Calculated properties

At the GGA-PBEsol level, the neutral S vacancy in UAsS (space group I4/mmm) (30-atom supercell) shows a mean radial displacement of the defect's first coordination shell (positive outward) of 0.042 Å and a maximum host-atom displacement of 0.059 Å.
At the r²SCAN level, a neutral Al-on-Ag antisite (12-fold site) in Ag2Al (space group P-62m) (27-atom cell) shows a mean radial displacement of the defect's first coordination shell (positive outward) of -0.009 Å and a maximum host-atom displacement of 0.059 Å.